{"compound": "MgO", "space_group": "Fm-3m", "system": "Cu on Mg's site, charge +1, spin 1, about Oh symmetry, nucleus: Cu with 6 O at 2.03 Å, part of the defect and with the most spin", "method": "HSE06 hybrid DFT", "remark": "transition-metal guests' couplings missed their lab check; much of the isotropic part may be the PAW potential's error; the orbital term is left out, and may be large", "⁶³Cu HFC principal component of least magnitude [MHz]": -303, "middle-magnitude principal ⁶³Cu HFCC [MHz]": -303, "largest-magnitude principal ⁶³Cu HFCC [MHz]": -303, "⁶³Cu Fermi contact term due to core polarisation [MHz]": -158}
{"compound": "monoclinic HfO2", "space_group": "P21/c", "system": "La on Hf's site next to interstitial Cu, charge -1, spin 1/2, about C1 symmetry, nucleus: Cu with 3 O at 1.94 to 2.23 Å and 4 Hf at 2.59 to 2.77 Å, part of the defect and with the most spin", "method": "HSE06 hybrid DFT", "remark": "transition-metal guests' couplings missed their lab check; this charge is never the stable one; much of the isotropic part may be the PAW potential's error; the orbital term is left out, and may be large", "⁶³Cu HFC principal component of least magnitude [MHz]": 1774, "middle-magnitude principal ⁶³Cu HFCC [MHz]": 1836, "largest-magnitude principal ⁶³Cu HFCC [MHz]": 1926, "⁶³Cu Fermi contact term due to core polarisation [MHz]": 3.00}